First-principles data

We ran MN12-SX on the point defect Cu_Al in NiAs-type AlAs (space group No. 194) (dopant: Cu, 5.56%) and found that its electronic density of states near the Fermi level (within about 0.4 eV) is 0.198 states/eV per atom.

We ran HSE06 hybrid DFT on Hf2AlGe4 (space group No. 115) and found that its electronic density of states near the Fermi level (within about 0.4 eV) is 0.225 states/eV per atom.

We ran r²SCAN+rVV10 on the point defect Pb_Al (13-fold site) in Mn2FeAl3 (space group No. 123) (1/12 substitution) and found that its electronic density of states near the Fermi level (within about 0.4 eV) is 0.620 states/eV per atom, its DOS spin polarization near EF is -29.16 %, its total magnetization of the cell is 24.96 μB and its largest atomic spin magnetic moment is 3.354 μB.

We ran r2SCAN meta-GGA on the point defect Mn_Ni in Pt2NiZn (space group No. 123) (1/8 substitution) and found that its electronic density of states near the Fermi level (within about 0.4 eV) is 0.625 states/eV per atom, its DOS spin polarization near EF is -34.70 % and its largest atomic spin magnetic moment is 3.980 μB.